DFT results

compound; symmetry; theory; mean atomic volume [A^3/atom]
Cu2S3; #2; PBE; 19
OH2ICl; #8; r²SCAN+D4; 21